Calculated properties

r²SCAN run on Co7Ni3 (Amm2) finished: density = 9.15 g/cm³, energy above competing phases = 22 meV/atom, cohesive energy = 4.70 eV/atom, states at Fermi level = 0.74 per eV per atom
r²SCAN+rVV10 run on LiZr2(PO4)3 (P21/c) finished: density = 3.23 g/cm³, energy above competing phases = -13 meV/atom, cohesive energy = 6.22 eV/atom [measured: LiZr2(PO4)3 (phase not stated): density 3.14 g/cm³ (single crystal, directly measured density)]
GGA-PBEsol run on Nb4As3 (Cmcm) finished: density = 8.29 g/cm³, energy above competing phases = 25 meV/atom, states at Fermi level = 0.56 per eV per atom
r²SCAN run on rhombohedral O1 Sc4 Zr1 (R-3m) finished: density = 4.01 g/cm³, energy above competing phases = 37 meV/atom, cohesive energy = 5.15 eV/atom, states at Fermi level = 0.74 per eV per atom